Within r2SCAN+rVV10, a CuAu-I ordered In0.5Ga0.5As(100) slab in P-4m2 (outermost layer InAs, subsurface GaAs and, on the other side, outermost layer GaAs, subsurface InAs) is found to have a mean surface energy of 0.74 J/m² and a mean tensile surface stress averaged over directions of 0.6 N/m.